First-principles data

Compound; Space group; Case; Theory; Remark; Result
Si3C; No. 187; -; N12; doubtful: it includes the strain energy of another functional's geometry; E_f 0.41 eV per atom
SrAg2Zn; No. 160; (11-20) facet, 9.1 Å film; DFT-LDA; -; workfunction 3.43 eV
Ta2Pt4Ni3; No. 12; (0 0 1) facet, 22.6 Å film; PET-OMat-S (machine-learned potential); -; surface energy γ 2.20 J m⁻²
beta-CsBiS2; No. 14; -; r2SCAN meta-GGA; -; "lattice constant a 7.965 angstrom; b lattice parameter 9.609 angstrom; unit-cell edge length c 7.413 angstrom"
MgBe2Te3; Cc; (010) surface, 12.6 Å film; r2SCAN+D3(BJ); -; valence band maximum below the vacuum level 5.52 eV
ordered In0.5Ga0.5P; No. 115; neutral P_In (site 1 of 2), 32-atom cell, from the pure elements; HSE06 hybrid DFT; doubtful: it includes the strain energy of another functional's geometry; defect formation energy 2.46 eV
RhCu2In; No. 123; Ru_Rh, 1 in 8; r2SCAN meta-GGA; -; DOS within ~0.4 eV of EF 0.312 states/eV per atom
Ba4Sr2Ca3; No. 12; -; optB88-vdW; -; DOS within ~0.2 eV of EF 1.429 states/eV per atom
Cr3Mn3Te8; No. 166; Mg_Mn (6-fold site), 1 in 6; optPBE-vdW; -; "DOS within ~0.4 eV of EF 0.357 states/eV per atom; spin polarization near the Fermi level 38.64 %; net spin magnetisation per cell 41 Bohr magnetons; maximum spin magnetic moment on a single atom 4.068 Bohr magnetons"
Ti5Ru6Al; Immm; neutral Ru vacancy (next to 1 Al and 7 Ti), 24-atom cell, from the pure elements; r2SCAN+SOC; doubtful: it includes the strain energy of another functional's geometry; defect formation energy 3.26 eV
Pb5SnS5Te; No. 156; neutral Li_i, 36-atom cell, from the pure elements; rVV10; -; defect formation energy -0.83 eV
Zr2Ni2Ag; No. 127; -; DFT (PBEsol); -; DOS within ~0.4 eV of EF 0.755 states/eV per atom